First-principles data

At the PBEsol level, tetragonal Cr2Mo3 (P4/mmm) (under uniaxial strain of +1.2% in the [001] direction) shows a density of states within about 0.2 eV of the Fermi energy of 0.657 states/eV per atom, a strain energy of 2.177 meV/atom and a tension-positive uniaxial stress of 4.510 GPa.